{"compound": "Mg3Zn3S2Se3Te", "space_group": "Pm", "method": "LDA", "remark": "doubtful: it includes the strain energy of another functional's geometry", "energy of mixing from Zn6S2Se3Te and Mg6S2Se3Te in the Pm structure [meV/atom]": 21.06}